The (001) surface of ZrPdSb (space group Pnma) (11.9 Å film) was studied in mBEEF (remark: doubtful: it includes the strain energy of another functional's geometry), where its specific surface energy equals 1.50 J/m². hexagonal Fe₂Yb (space group P6₃/mmc) was studied in PBEsol+SOC (remark: 4f moments left out), where its mean density of states in a window of roughly ±0.4 eV centred on E_F equals 1.225 states/eV per atom, its highest spin moment of any atom equals 1.745 Bohr magnetons and its largest magnitude of the atomic orbital moment μ_L equals 0.043 Bohr magnetons. Within hybrid DFT (HSE06), a (100) slab of Au₃BaGe (≈12-Å-thick layer with the outermost Au substituted by Ag, indices in the ordered crystal's lattice basis) is found to have a calculated energy gap of 0.00 eV. Nitrogen on the oxygen site (site 1 of 3) in rhombohedral ZnMg₅O₆ (space group R32) (site fraction 1/24) was studied in MACE-MPA-0 (machine-learned potential), where its ΔE_sub equals 5.72 eV. A two-dimensional (2D) nanosheet of monoclinic Mo₃WSe₄Te₄ (space group Cm) (N = 3 layers) was studied in HLE16 (remark: doubtful), where its conduction band minimum below the vacuum level equals 6.67 eV. trigonal In₃Rh₂(0001) surface (space group P3̄m1) (5.5 Å slab) was studied in hybrid DFT (HSE06), where its mean density of states in a window of roughly ±0.2 eV centred on E_F equals 0.405 states/eV per atom. Within DFT (r2SCAN), cesium on the barium site (14-fold site) in hexagonal Bi₃Ba₅ (space group P6₃/mcm) (site fraction 1/20) is found to have a mean density of states in a window of roughly ±0.4 eV centred on E_F of 0.360 states/eV per atom. LaAuZn2In (space group I-4m2) was studied in r2SCAN+D4+SOC (remark: doubtful: it includes the strain energy of another functional's geometry), where its heat of formation equals -0.53 eV per atom. Within rMS-RPBEl, Fe substituting for Ru in Ru2AlSi (space group P4/mmm) (1 in 16) is found to have a mean density of states in a window of roughly ±0.4 eV centred on E_F of 0.449 states/eV per atom. Within DFT (PBEsol), Sr2TeS (space group P4/mmm) is found to have a static dielectric constant κ of 18.7. NbP4 (space group C2/c) was studied in DFT (r2SCAN), where its heat of formation equals -0.42 eV per atom. Neutral cobalt on the aluminum site in cubic AlCoSi (space group F4̄3m) (cell size N_atoms = 24) was studied in hybrid DFT (HSE06), where its mean density of states in a window of roughly ±0.4 eV centred on E_F equals 0.371 states/eV per atom. Within DFT (r2SCAN), rhombohedral Cu₂YMg₂Ge₂ (space group R3̄m) is found to have a mean density of states in a window of roughly ±0.2 eV centred on E_F of 0.201 states/eV per atom. A neutral F vacancy in K4H3F (space group I4/mmm) (32-atom cell) was studied in PBEsol+D3(BJ), where its net spin magnetization integrated over the cell equals 1.001 Bohr magnetons and its highest spin moment of any atom equals 0.016 Bohr magnetons. Within hybrid DFT (HSE06), SrPbSe2 (space group R-3m) is found to have a V/N of 30.3 Å^3/atom. Within MS1, silver on the palladium site (14-fold site) in orthorhombic Pd₃B (space group Pnma) (4.17% Ag doping) is found to have a mean density of states in a window of roughly ±0.4 eV centred on E_F of 0.375 states/eV per atom.